PBE+U run on Cs4CuVF8 (I4/mcm) finished: largest single-site spin moment (m_max) = 2.660 Bohr magnetons
PBE+D3(BJ) run on In2SeS (R3m), (0001) biaxial strain, ε = +1.5% finished: computed bandgap = 0.22 eV
GW (G0W0 from PBE) run on half-Heusler TaFeSb finished: computed minimum direct band gap = 0.948 eV
SevenNet-0 (machine-learned potential) run on Sc2Al2C2Ge (R3m) finished: lowest q = 0 optical phonon frequency ν_opt (minus sign if imaginary) = 58.35 cm-1